When anticotunnite Li$_2$S (-1.5% (100) biaxial strain, out-of-plane dimension fixed) is calculated with DD-r2SCANH, the computed lowest direct band-gap energy E$_{dir}$ is 6.194 eV. When Sr$_3$As$_2$ [P-3m1] is calculated with WC, the computed E$_{gap}$ is 0.55 eV. When Ag$_2$Zn$_3$ [R-3m] is calculated with r2SCAN+D3(BJ), the mean atomic volume is 14.9 Å^3/atom. When SrO$_3$ [Aea2] (+3% shear deformation between [100] and [010]) is calculated with r2SCAN+D4, the E(ε) − E(0) is 1.305 meV/atom and the σ$_{shear}$ is 0.989 GPa. We ran r²SCAN on W$_3$Sn [Pm-3n] (remark: without LO-TO splitting) and found that its maximum zone-center phonon frequency (no LO-TO splitting) is 222 1/cm. We ran HISS on LaNiPdAs$_2$ [I-4m2] and found that its computed E$_{gap}$ is 0.00 eV. We ran HISS on Mo$_3$WO$_8$ [Pm-3m] and found that its Debye temperature Θ$_D$ from the average sound velocity is 738.0 K. We ran PBEsol+DMFT on B2 RhAl [Pm-3m] (-2% (111) biaxial strain) and found that its computed E$_{gap}$ is 0.00 eV. When SrAgSCl [P4/nmm] (-1.2% strain applied along the [001] axis) is calculated with r²SCAN, the E(ε) − E(0) is 0.408 meV/atom and the uniaxial stress σ (positive in tension) is -0.465 GPa. When MnCoNi$_4$ [Pmm2] (at 20 gigapascals) is calculated with MEAM (force field), the mean atomic volume is 10.3 Å^3/atom. We ran r²SCAN on Si$_4$GeC$_3$ [P-43m] (-0.8% (001) biaxial strain) and found that its mean atomic volume is 12.5 Å^3/atom. When hexagonal-diamond Ge (-1% strain applied along the [1-100] axis) is calculated with rSCAN, the E(ε) − E(0) is 0.941 meV/atom and the uniaxial stress σ (positive in tension) is -1.379 GPa. We ran HSE06 on Cs2GeCl5I [I4mm] (+1.5% biaxial strain in the (110) plane) and found that its computed E$_{gap}$ is 2.21 eV. When MgCu$_2$GeTe$_3$Se [Cm] is calculated with r²SCAN, the highest Γ-point phonon frequency of the simulation cell is 274.1 1/cm and the alloy formation enthalpy from the I-42m parent compounds MgCu$_2$GeSe$_4$ and MgCu$_2$GeTe$_4$ is 9.394 meV/atom. We ran HSEsol on V$_3$Mo$_3$Sn$_2$ [R32] (using the V$_3$Mo$_3$Ge$_2$ cell parameters) and found that its density of electronic states g(E) within roughly 0.2 eV on either side of the Fermi level is 0.292 states/eV per atom. We ran PET-OMAD-S (machine-learned potential) on In$_4$AlAs$_2$Sb$_3$ [Imm2] (remark: without LO-TO splitting) and found that its maximum zone-center phonon frequency (no LO-TO splitting) is 313 1/cm.